First-principles data

SiO₂(101) (α-cristobalite, 4.9 single silanols/nm²), reaction Al-O-H* + AlMe3 → Al-O-AlMe2* + CH4 (next cycle's ligand exchange; following O-H* + AlMe3 → O-AlMe2* + CH4 and then O-AlMe2* + H2O → O-AlMe(OH)* + CH4 and then O-AlMe(OH)* + H2O → O-Al(OH)2* + CH4; the grafted Al is bonded to one O and one OH of the surface), 1.63 nm² cell by r2SCAN+rVV10 (remark: the reference surface relaxed to a lower form; the starting fragment isn't quite the equation's) => vacuum-referenced highest occupied level of the unreacted slab -7.58 eV, slab ε_LUMO referenced to the vacuum level (before reaction) -1.37 eV, outward dipole moment of the cell at the transition state relative to the unreacted surface -0.10 e Å